Computed values

Formula  Symmetry  System  Method  Result  experimental value
Y$_2$PtP$_2$S  P$\bar{1}$  -  r²SCAN+rVV10  ρ 6.56 g/cm^3; energy above the convex hull of competing phases 95 meV/atom; atomisation energy per atom 5.80 eV/atom; total DOS at the Fermi energy 0.21 per eV per atom  -
CoBTe3  P21  -  r²SCAN+rVV10  ρ 6.55 g/cm^3; energy above the convex hull of competing phases 68 meV/atom; atomisation energy per atom 3.81 eV/atom; total DOS at the Fermi energy 0.11 per eV per atom  -
Co$_2$NiPt  Ama2  -  r2SCAN  ρ 12.88 g/cm^3; energy above the convex hull of competing phases 17 meV/atom; atomisation energy per atom 5.05 eV/atom; total DOS at the Fermi energy 0.74 per eV per atom  -
SiO$_2$  I4/m  -  r2SCAN  ρ 3.54 g/cm^3; energy above the convex hull of competing phases 211 meV/atom; atomisation energy per atom 6.26 eV/atom  SiO2 (phase not stated): density = 2.65 g/cm³ (crystalline); SiO2 (α-quartz, P3121): cohesive energy = 1857 kJ/mol (298 K, atomisation enthalpy at 25 °C)
CaBi$_2$  Cmcm  -  r²SCAN+rVV10  ρ 8.29 g/cm^3; energy above the convex hull of competing phases -14 meV/atom; atomisation energy per atom 3.07 eV/atom; total DOS at the Fermi energy 0.29 per eV per atom  -
ordered CrMn$_2$Ge$_{0.5}$Si$_{0.5}$C  I$\bar{4}$2m  -  r2SCAN  ρ 6.47 g/cm^3; energy above the convex hull of competing phases 82 meV/atom; atomisation energy per atom 4.45 eV/atom; total DOS at the Fermi energy 0.47 per eV per atom  -
GeSi$_2$O$_2$  P2  -  r2SCAN  ρ 3.18 g/cm^3; energy above the convex hull of competing phases 59 meV/atom; atomisation energy per atom 5.53 eV/atom  -
Ni$_2$Au$_2$Se$_5$  P2$_1$/m  -  r²SCAN+rVV10  ρ 8.23 g/cm^3; energy above the convex hull of competing phases 36 meV/atom; atomisation energy per atom 3.65 eV/atom; total DOS at the Fermi energy 0.27 per eV per atom  -
Al$_5$B$_3$C$_6$  Cm  -  r2SCAN  ρ 2.37 g/cm^3; energy above the convex hull of competing phases 147 meV/atom; atomisation energy per atom 5.92 eV/atom  -
Mg2Ti2Se5  I4/mmm  -  r²SCAN+rVV10  ρ 4.79 g/cm^3; energy above the convex hull of competing phases 151 meV/atom; atomisation energy per atom 4.26 eV/atom; total DOS at the Fermi energy 0.31 per eV per atom  -
Ge2WO5  Cc  -  r2SCAN  ρ 5.19 g/cm^3; energy above the convex hull of competing phases 68 meV/atom; atomisation energy per atom 5.52 eV/atom  -
Mn$_2$VTe$_5$  P$\bar{1}$  -  r²SCAN+rVV10  ρ 6.47 g/cm^3; energy above the convex hull of competing phases 21 meV/atom; atomisation energy per atom 3.53 eV/atom; total DOS at the Fermi energy 0.41 per eV per atom  -
Hf$_2$TiO$_5$  Pbca  -  r²SCAN+U  ρ 8.39 g/cm^3; energy above the convex hull of competing phases 62 meV/atom  -
YFe$_{10}$Ge$_2$  I4/mmm  -  r2SCAN  ρ 7.30 g/cm^3; energy above the convex hull of competing phases 50 meV/atom; atomisation energy per atom 4.64 eV/atom; total DOS at the Fermi energy 0.68 per eV per atom  -
YMoAlC  C2/m  -  r2SCAN  ρ 5.73 g/cm^3; energy above the convex hull of competing phases 49 meV/atom; atomisation energy per atom 5.66 eV/atom; total DOS at the Fermi energy 0.45 per eV per atom  -
In$_3$AsS$_6$  P1  -  r²SCAN+rVV10  ρ 4.62 g/cm^3; energy above the convex hull of competing phases 28 meV/atom; atomisation energy per atom 3.54 eV/atom  -
CoRhGe  Pnma  spin-restricted  r2SCAN  ρ 10.31 g/cm^3; atomisation energy per atom 4.83 eV/atom; total DOS at the Fermi energy 1.01 per eV per atom  -
Ti$_2$V$_5$Al  P4/mmm  -  r2SCAN  ρ 5.14 g/cm^3; energy above the convex hull of competing phases 10 meV/atom; atomisation energy per atom 4.72 eV/atom; total DOS at the Fermi energy 0.26 per eV per atom  -
Ga$_2$C  P2/m  -  r2SCAN  ρ 5.11 g/cm^3; energy above the convex hull of competing phases 59 meV/atom; atomisation energy per atom 4.37 eV/atom; total DOS at the Fermi energy 0.24 per eV per atom  -
Hf$_2$Mo  Cmcm  -  r2SCAN  ρ 12.74 g/cm^3; atomisation energy per atom 6.15 eV/atom; total DOS at the Fermi energy 0.922 per eV per atom  -
Sr$_2$CrOsO$_6$  P$\bar{3}$m1  -  r²SCAN+U  ρ 6.95 g/cm^3; energy above the convex hull of competing phases 29 meV/atom  -
NiAl$_3$SiN$_5$  P222$_1$  -  r2SCAN  ρ 3.85 g/cm^3; energy above the convex hull of competing phases 77 meV/atom; atomisation energy per atom 5.61 eV/atom  -
Pd$_3$InSi$_4$  C2/m  -  r2SCAN  ρ 6.50 g/cm^3; energy above the convex hull of competing phases 85 meV/atom; atomisation energy per atom 4.50 eV/atom; total DOS at the Fermi energy 0.28 per eV per atom  -
ScTiSbO$_6$  P4$_2$nm  -  r²SCAN+rVV10  ρ 5.09 g/cm^3; energy above the convex hull of competing phases 12 meV/atom; atomisation energy per atom 6.09 eV/atom  -
CuW$_2$O$_6$  P4/mmm  -  r2SCAN  ρ 7.54 g/cm^3; energy above the convex hull of competing phases 230 meV/atom; atomisation energy per atom 5.92 eV/atom; total DOS at the Fermi energy 0.28 per eV per atom  -
Mn2FeMoO6  P1, no. 1  -  r²SCAN+U  ρ 5.32 g/cm^3  -
MnInSi  P$\bar{1}$  -  r2SCAN  ρ 6.37 g/cm^3; atomisation energy per atom 3.58 eV/atom; total DOS at the Fermi energy 0.39 per eV per atom  -
MgAlPO  P2  -  r²SCAN+rVV10  ρ 2.68 g/cm^3; energy above the convex hull of competing phases 101 meV/atom; atomisation energy per atom 4.77 eV/atom  -
LiYZrON$_2$  R3m  -  r²SCAN+rVV10  ρ 4.98 g/cm^3; energy above the convex hull of competing phases 42 meV/atom; atomisation energy per atom 6.31 eV/atom  -
Y$_2$MoO$_5$  I4/m  -  r2SCAN  ρ 5.57 g/cm^3; energy above the convex hull of competing phases 140 meV/atom; atomisation energy per atom 6.64 eV/atom  -
Mo3Al4B2  C2  -  r2SCAN  ρ 5.70 g/cm^3; energy above the convex hull of competing phases 197 meV/atom; atomisation energy per atom 5.10 eV/atom; total DOS at the Fermi energy 0.41 per eV per atom  -
TmCrGe  Pnma  -  r2SCAN  ρ 8.31 g/cm^3; energy above the convex hull of competing phases 1 meV/atom; total DOS at the Fermi energy 0.16 per eV per atom  -